{"formula": "isolated Cu adatom on Pt(111) under 3% biaxial compressive strain", "xc": "transition-state theory on r²SCAN+rVV10", "remark": "not checked against measurements; the program warned about an electronic state; only a scale, as the barrier is under 3 kT", "jump rate per path along the easiest diffusion direction at 400 °C [s⁻¹]": 1.6e+11}
{"formula": "amorphous In-Ga-Zn oxide (In:Ga:Zn = 1:4:1)", "case": "Zn atom (bonded to 4 O at 1.88 to 2.16 Å), defect-free, quenched sample 5", "xc": "LAK on r²SCAN geometries", "remark": "such values missed their lab check; a learned potential made the glass", "⁶⁷Zn quadrupolar coupling constant C_Q [MHz]": 29.4}
{"formula": "amorphous In-Ga oxide (In:Ga = 2:1)", "case": "O atom (bonded to 3 In and 1 Ga; 2.91 Å from the defect) at an O vacancy holding one H (charge -1; as H on metal; the missing O was bonded to 2 In and 1 Ga; nearest metals Ga at 1.5 Å, In at 2.0 Å, In at 2.6 Å, In at 3.2 Å and Ga at 3.2 Å)", "xc": "LAK on r²SCAN geometries", "remark": "such values missed their lab check; a learned potential made the glass; it may ionize in a larger cell; metals trap two of the electrons, and in HSE06 such forms are almost never as stable as charge +1", "nuclear quadrupole coupling constant C_Q of ¹⁷O [MHz]": 2.22}
{"formula": "an interstitial N2 molecule in amorphous In-Ga-Zn oxide (In:Ga:Zn = 10:1:1)", "case": "mean over sites beside voids", "xc": "DD-PBE0 + transition-state theory with r²SCAN prefactors", "remark": "a learned potential made the glass; not checked against measurements; a lower hop is often missed; one hop doesn't show how mobile it is", "log₁₀(k/s⁻¹) of the lowest-barrier N₂ migration hop at 100 °C, q = 0": -5.3, "log₁₀(k/s⁻¹) of the lowest-barrier N₂ migration hop at 250 °C, q = 0": -0.1, "log₁₀(k/s⁻¹) of the lowest-barrier N₂ migration hop at 400 °C, q = 0": 2.7}
{"formula": "monoclinic HfO2", "sg": "P21/c", "case": "Ag on Hf's site, charge -2, spin 1/2, about C1 symmetry, nucleus: O with 2 Hf at 1.99 to 2.06 Å and 1 Ag at 2.06 Å, 2.06 Å from the atom with the most spin", "xc": "HSE06", "p-orbital spin population in the atom's PAW sphere [electrons]": 0.117}
{"formula": "the reaction cyclo[CCH2CH2CCHCH2CHCH]* + O* → cyclo[CCCH2CH2CCHCH2CH]* + OH* on Ir(100)", "xc": "harmonic transition-state theory on r²SCAN+rVV10//rev-vdW-DF2", "remark": "the same calculation in rev-vdW-DF2 missed its lab check on barriers", "log₁₀(k_1/s⁻¹), forward step, per site with θ = 1 for each adsorbed reactant, T = 200 °C": 2.6, "log₁₀(k_1/s⁻¹), forward step, per site with θ = 1 for each adsorbed reactant, T = 300 °C": 4.5, "log₁₀(k_1/s⁻¹), forward step, per site with θ = 1 for each adsorbed reactant, T = 400 °C": 5.8, "300 °C reverse rate constant per site at unit coverages, log10(k/s⁻¹)": 0.8}
{"formula": "ordered Mg₀.₇₅Cd₀.₂₅Te", "sg": "No. 215", "case": "gallium incorporated on the magnesium sublattice, an ordered alloy, in the growth that favours it most, with chemical potentials relative to the elements of -0.43 eV for Ga and -1.66 eV for Mg", "xc": "r²SCAN+rVV10 with HSE06 band edges", "remark": "not checked against measurements", "charge-state +1 formation energy (E_F at the VB maximum) [eV]": -1.03, "charge-state -1 formation energy (E_F at the VB maximum) [eV]": 3.23}
{"formula": "monoclinic zirconia", "case": "rhodium incorporated on the zirconium sublattice, charge +1, spin 1, about C1 symmetry, nucleus: O with 1 Rh at 1.91 Å and 2 Zr at 2.13 to 2.14 Å, 1.91 Å from the atom with the most spin, mean of 2 alike", "xc": "r²SCAN on HSE06 geometries", "¹⁷O quadrupole coupling constant [MHz]": -6.14, "spin-up minus spin-down electron count in the atom's Voronoi cell [electrons]": 0.096}
{"formula": "bixbyite indium oxide", "sg": "No. 206", "case": "barium incorporated on the indium sublattice, S6-symmetric In site, charge -1", "xc": "PBEsol (partly with r²SCAN force constants) + T-matrix", "remark": "not checked against measurements; the defect's scattering is probably a little low; a charged defect's resonance can depend on the cell's size; rough, as an atom is too loosely held to be harmonic", "ν_res, lowest resonant scattering frequency of phonons, sharp or broad, from phase shifts [THz]": 1.2}
{"formula": "monoclinic gallium oxide", "case": "complex formed by a gallium-site vacancy and calcium incorporated on the gallium sublattice, charge -1, spin 1/2, on the Ga site with 4 O at a mean 1.84 Å and the Ga site with 6 O at a mean 2.00 Å, about C1 symmetry, nucleus: Ga with 4 O at 1.80 to 1.97 Å, 2.71 Å from the atom with the most spin", "xc": "HSE06", "remark": "the isotropic part lacks core polarization", "⁶⁹Ga A-tensor eigenvalue of least magnitude [MHz]": -41.0, "⁶⁹Ga principal hyperfine coupling constant (second largest in magnitude) [MHz]": -42.8, "largest-magnitude principal value of the ⁶⁹Ga hyperfine tensor [MHz]": -46.6}
{"formula": "diamond cubic Si", "sg": "Fd-3m", "case": "Ag on Si's site, charge +1, spin 1, about Cs symmetry, nucleus: Si with 4 Si at 2.35 to 2.36 Å, 6.79 Å from the atom with the most spin, mean of 5 alike", "xc": "HSE06", "remark": "the ground state is unsure; the isotropic part lacks core polarization", "smallest-magnitude principal value of the ²⁹Si hyperfine tensor [MHz]": -6.07, "²⁹Si A-tensor principal component of second-largest magnitude [MHz]": -6.33, "²⁹Si HF tensor principal value A_ii (largest in magnitude) [MHz]": -13.0}
{"formula": "bulk solid MnCl₂", "sg": "R-3m", "case": "etch reaction MnCl2(s) + 2 PEt3(g) → MnCl2(PEt3)2(g)", "xc": "HSE06-D3(BJ)//r²SCAN+rVV10", "remark": "only r2SCAN+rVV10 has a lab check's verdict", "overall reaction energy per atom removed [eV]": -0.11}